Computed values

- TiTeSe2 [Pm]: SCAN+rVV10 (remark: doubtful: it includes the strain energy of another functional's geometry) mixing energy relative to TiSe$_{3}$ and TiTe$_{3}$ in the P21/m structure 8.884 meV/atom